Calculated properties

HSE06 run on RbReO4 (space group I41/a, #88), (001) slab, 6.5 Å film finished: ionization potential = 8.62 eV
HSE03+SOC run on KRhTe2 (space group P-3m1), (10-10) surface, 10.6 Å film finished: ionization potential = 4.02 eV
HISS run on CsIF (space group I4/mmm, #139), (101) slab, 8.5 Å film finished: ionization potential = 5.46 eV
r²SCAN run on Pb5SSe4 (space group I4/m, #87), (110) slab, 13.6 Å film finished: ionization potential = 4.87 eV